{"compound": "HF-dosed m-HfO2(-111), initially clean, at an uptake of 10.7 HF nm⁻²", "system": "surface area of 1.31 nm² per cell", "method": "HSE06//r2SCAN+rVV10", "remark": "a rebuilt layer, which a real surface needn't reach", "Ev of the slab's upper half relative to E_vac [eV]": -8.61, "LUMO level of the upper half of the slab relative to vacuum [eV]": -2.57}
{"compound": "Ge", "system": "H_{i}-V_{Ge} complex, at the measured lattice, charge -1, atom: Ge with 1 H at 1.54 Å and 3 Ge at 2.43 to 2.44 Å, 1.5 Å from the defect", "method": "HSE06 ΔSCF on r2SCAN geometries", "remark": "such values missed their lab check; the ground state's spin is unsure; one k-point can split like atoms by about 0.3 eV", "Ge 2p binding energy shift with respect to the pristine bulk [eV]": -0.31}
{"compound": "low-density amorphous structure of InGaZnO4 at 4.75 grams per cubic centimetre", "system": "O atom (bonded to 2 Ga and 1 Zn at 1.82 to 2.10 Å), sample 4, generated by quenching, no defect introduced", "method": "r2SCAN with semicore states", "remark": "such values missed their lab check; a learned potential made the glass", "oxygen-17 quadrupolar coupling C_Q [MHz]": 5.41}
{"compound": "Pca21-phase HfO2 doped with 6.25% Gd and 3.12% Ce (cation-site basis) and containing 1.56% compensating O vacancies (O-site basis)", "system": "zero stress, single Hf29Gd2CeO63 SQS, homogeneous polarization switching via the tetragonal phase", "method": "DFT (PBEsol)", "remark": "the same calculation in r2SCAN+rVV10 missed its lab check; real films switch at far lower fields", "ideal coercive field from the steepest point of the switching energy profile, forward [MV/cm]": 13.3, "backward intrinsic coercive field (maximum-slope estimate from the switching path) [MV/cm]": 10.1}
{"compound": "Y-substituted polar orthorhombic ZrO2 with Y on 6.25% of cation sites and 1.56% of the O sites vacant to compensate it", "system": "(001)-oriented film at -3% epitaxial strain, biaxial, one Zr30Y2O63 special quasirandom structure, uniform switching through the t-phase", "method": "DFT-LDA", "remark": "not checked against measurements", "ferroelectric switching barrier [meV per formula unit]": 23.5, "energy difference between the reversed and initial states at fixed dopant positions [meV per formula unit]": 16.2, "Ps along c (ΔP/2) [μC cm⁻²]": 56.3}
{"compound": "a-Ga2O3", "system": "Ga atom (bonded to 4 O; 3.28 Å from the defect) at interstitial H (charge +1; as a hydroxyl; nearest metals Ga at 2.4 Å, Ga at 2.5 Å, Ga at 2.7 Å, Ga at 3.1 Å and Ga at 3.3 Å)", "method": "LAK on r2SCAN geometries", "remark": "such values missed their lab check; a learned potential made the glass; includes a lasting rearrangement of the glass", "⁷¹Ga quadrupolar coupling constant C_Q [MHz]": -16.2}
{"compound": "amorphous SiO2 with a surface OH density of 4.1 nm⁻²", "system": "etch step (*O)3SiF + HCl(g) + H2O(g) → (*O)2SiClF + *OH + H2O(g) (HCl breaking the Si-O back bond, with H2O as the proton's relay), reacting Si: initial d(Si-F) = 1.58 Å, d(Si-O) = 1.60, 1.61, 1.63 Å, 1.63 Å bond broken, 1.45 nm² supercell", "method": "r2SCAN+rVV10", "remark": "one patch of a glass that a learned potential made; one site of one small amorphous model; the reference surface relaxed to a lower form; the surface is metastable, as it has a lower form", "ZPE correction to Ea (adsorbed state → TS) [eV]": 0.05, "zero-point energy difference, transition state minus isolated reactants [eV]": 0.19, "ZPE correction to the coadsorption energy of both molecules before reaction [eV]": 0.14, "vibrational zero-point energy of the separated products relative to that of the separated reactants [eV]": 0.09}
{"compound": "AlN(0001) with every outermost Al atom capped, 75% by NH2 and 25% by NH3", "system": "reaction N-H* + MoO2(acac)2 → N-MoO2(acac)* + Hacac (MoO2(acac)2 = bis(acetylacetonato)dioxomolybdenum), A = 1.00 nm² per cell", "method": "rev-vdW-DF2//r2SCAN+rVV10", "remark": "not checked against measurements; other bonds change too; the polar slab has an unscreened field", "energy of the separated products relative to the separated reactants [eV]": 0.15}
{"compound": "CH3I adsorbed on W(110)", "method": "RPBE//rev-vdW-DF2", "remark": "the same calculation in rev-vdW-DF2 missed its lab check", "adsorbate binding energy (negative = attractive) [eV]": -0.53, "formation energy relative to CH4(g), HI(g) and H2(g) [eV]": 0.20}
{"compound": "near-interfacial V_O in an amorphous Al2O3/SiO2 bilayer, both layers amorphous", "system": "3-coordinated site (all Al) in amorphous Al2O3, 2.1 Å away from interface 2", "method": "HSE06 hybrid DFT", "remark": "one site in one model; the glass itself may hold the carrier; this method missed its lab check; includes rebonding", "mass-weighted structural difference between the equilibrium geometries in charge states 0 and -2 [amu^½ Å]": 9.2}
{"compound": "Cd-substituted wurtzite ZnS (25% cation-site substitution)", "system": "zero stress, one Zn36Cd12S48 special quasirandom structure (SQS), single-domain", "method": "DFT (PBEsol)", "remark": "not checked against measurements", "piezo coefficient d33 [pm/V]": 3.3, "piezo coefficient d31 [pm/V]": -2.0, "piezo coefficient d15 [pm/V]": -5.2, "effective d33,f of a film clamped by its substrate, along c [pm/V]": 1.92}
{"compound": "amorphous InGaO_x (In/Ga = 1/1)", "system": "In atom (bonded to 5 O; 3.98 Å from the defect) at interstitial H (charge +1; as a hydroxyl; nearest metals Ga at 2.4 Å, In at 2.6 Å, In at 2.6 Å, In at 2.9 Å and In at 3.2 Å)", "method": "HSE06 on r2SCAN geometries", "remark": "such values missed their lab check, which had only other elements; a learned potential made the glass", "indium-115 quadrupolar coupling C_Q [MHz]": 276}
{"compound": "NbAs", "space_group": "I41md", "system": "free-standing 1.18 nm thick (001) film, 8 atomic layers, unlike faces with the top one Nb-terminated, with 8.3 N atoms/nm² adsorbed in an ordered layer on the top face", "method": "r2SCAN meta-GGA", "relaxed interlayer spacing d_1,2 (layers numbered from the top) [Å]": 1.217, "relaxed interlayer spacing d_2,3 (layers numbered from the top) [Å]": 1.919, "relaxed interlayer spacing d_3,4 (layers numbered from the top) [Å]": 0.986}
{"compound": "cubic rocksalt (B1) Al0.67Sc0.33N with zinc and titanium substituting 4.17% and 4.17% of the cations, respectively", "system": "0 GPa, Al28Sc16Ti2Zn2N48 quasirandom supercell, single configuration", "method": "r2SCAN+rVV10", "effective number of nearest neighbors of Ti": 5.8, "mean bond distance of Ti to its bonded neighbours [Å]": 2.074, "effective number of nearest neighbors of N": 5.8, "mean bond distance of N to its bonded neighbours [Å]": 2.102}
{"compound": "reaction Rh(CH2CHCH2)(CO)2(g) + 2 Al(CH3)2Cl(g) → RhAl(s) + Al(CH3)Cl2(g) + CH3CHCH2(g) + 3/2 C2H2(g) + 2 CO(g) + 5/2 H2(g)", "method": "RPBE//rev-vdW-DF2", "remark": "this method missed its lab check, putting depositions too far uphill", "reaction energy from total electronic energies [eV]": 3.51, "Gibbs free energy of reaction at 200 °C and 1 bar partial pressure of each gas [eV]": 0.08, "Gibbs free energy of reaction at 300 °C and 1 bar partial pressure of each gas [eV]": -0.51, "Gibbs free energy of reaction at 400 °C and 1 bar partial pressure of each gas [eV]": -1.10}
{"compound": "AlB2-type ScB2", "space_group": "P6/mmm", "system": "averaged over orientations, single crystal with fully diffuse surfaces", "method": "PBEsol + a Boltzmann size-effect model", "remark": "not checked against measurements; its bulk resistivity comes from a calculation that missed its lab check", "resistivity at 295 K for a film thickness of 5 nm [μΩ-cm]": 16.4, "resistivity at 295 K for a film thickness of 10 nm [μΩ-cm]": 12.1, "resistivity at 295 K for a film thickness of 20 nm [μΩ-cm]": 9.74, "resistivity at 295 K for a film thickness of 50 nm [μΩ-cm]": 8.29}
{"compound": "heavily doped InGaZnO4 (R3m) in which 1.4×10²¹ fluorine atoms per cm³ replace 2.78% of the oxygen atoms", "system": "crystal with Ga and Zn in separate layers, periodic array of neutral dopants, site beside 1 Ga and 3 Zn, at the undoped r2SCAN lattice, site symmetry m, no spin-orbit coupling", "method": "HSE06 on r2SCAN geometries", "remark": "this method missed its lab check; another form is close in energy, and other methods may prefer it", "computed Eg(charged) − Eg(neutral) for the undoped host with as many extra electrons in jellium [eV]": -0.130, "blue shift of the absorption edge of the undoped host at the same electron concentration in jellium [eV]": 1.257, "optical mass of the pristine host at the same free-electron density with compensating jellium [m₀]": 0.443, "Drude plasma frequency of the pristine host with the same electron concentration and a uniform compensating background [eV]": 2.06}
{"compound": "surface reaction CHCHCHCC(ad) → CHCHCH(ad) + C2(ad) on Si-terminated MoSi2(10-11) (hexagonal phase)", "method": "harmonic transition-state theory on rev-vdW-DF2", "remark": "this method missed its lab check on barriers", "log₁₀ of the forward rate constant kf (s⁻¹) at 200 °C": -9.7, "log₁₀ of the forward rate constant kf (s⁻¹) at 300 °C": -5.7, "log₁₀ of the forward rate constant kf (s⁻¹) at 400 °C": -2.9, "log10(k_rev/s⁻¹) at 300 °C, per site at unit coverages": -1.8}
{"compound": "β-Si3N4(0001) substrate with reactive-site densities of 6.0 NH2/nm² and 6.0 NH/nm²", "system": "reaction N-GaEt2* + NH3 → N-GaEt(NH2)* + C2H6 (co-reactant's ligand exchange; following N-H* + GaEt3 → N-GaEt2* + C2H6; the grafted Ga is bonded to one N and one NH2 of the surface), A = 1.50 nm² per surface cell", "method": "transition-state theory on rev-vdW-DF2//r2SCAN+rVV10", "remark": "r2SCAN+rVV10 missed its lab check on barriers", "log10(k/s⁻¹) from the adsorbed state at 300 °C": 1.2, "log10(k/s⁻¹) from the adsorbed state at 400 °C": 3.0}
{"compound": "4-layer MoS2 with AbA CaC BcB CbC stacking", "system": "registry given bottom first, anions in caps", "method": "HSE06 on r2SCAN+rVV10 geometries", "remark": "not checked against measurements", "avg. ESP at layer 2 atoms minus avg. ESP at layer 1 atoms (bottom-up numbering) [mV]": 57.2, "avg. ESP at layer 3 atoms minus avg. ESP at layer 2 atoms (bottom-up numbering) [mV]": 50.6, "avg. ESP at layer 4 atoms minus avg. ESP at layer 3 atoms (bottom-up numbering) [mV]": -6.7}
{"compound": "WSi2", "space_group": "I4/mmm", "system": "Sc on W's site at the stacking fault on (110), with a shift of 1/4[1-11]", "method": "PBEsol on r2SCAN geometries", "remark": "not checked against measurements", "segregation energy at the site closest to the fault plane (negative = bound) [eV]": -0.447}
{"compound": "amorphous InZnO_x (In/Zn = 1/3)", "system": "Zn atom (bonded to 4 O; to 5 O without the defect; 2.62 Å from the defect) at interstitial H (charge -1; as a hydroxyl; nearest metals Zn at 2.2 Å, In at 2.4 Å, Zn at 2.5 Å, In at 2.6 Å and Zn at 2.6 Å)", "method": "LAK on r2SCAN geometries", "remark": "such values missed their lab check; a learned potential made the glass; it may ionize in a larger cell; metals trap two of the electrons, and in HSE06 such forms are almost never as stable as charge +1; includes a lasting rearrangement of the glass", "⁶⁷Zn quadrupolar coupling constant C_Q [MHz]": -11.0}
{"compound": "H-free a-SiO_xC_y with 9 at.% C (cell composition Si42C10O64)", "system": "one Cl2 molecule, at rest in the lowest-energy site of one cell, centered 3.26 Å from the nearest atom of the pristine glass, shortest contact Cl–O 3.04 Å", "method": "r2SCAN+rVV10", "remark": "the glass is a bond-switching model; for the intact gas, which may also react with the glass", "rigid-host harmonic ω_max of the guest [cm⁻¹]": 540, "2nd highest guest harmonic frequency in the frozen-host approximation [cm⁻¹]": 90, "guest harm. vib. freq. (3rd highest, glass fixed) [cm⁻¹]": 70, "4th highest harmonic vibrational wavenumber of the guest in the rigid glass [cm⁻¹]": 60, "5th highest harmonic vibrational wavenumber of the guest in the rigid glass [cm⁻¹]": 50, "6th highest harmonic vibrational wavenumber of the guest in the rigid glass [cm⁻¹]": 30}
{"compound": "sinoite (Si2N2O)", "system": "V_{O}-V_{O} complex, charge +1, spin 1/2, about Cs symmetry, nucleus: N with 3 Si at 1.69 to 1.75 Å, 1.69 Å from the atom with the most spin, mean of 2 alike", "method": "r2SCAN on HSE06 geometries", "remark": "this charge is never the stable one; in a test radical the isotropic part was over 25% off the all-electron value", "a_iso(¹⁴N) [MHz]": 13.6, "¹⁴N anisotropic hyperfine constant b (A∥ = a + 2b) [MHz]": 3.00}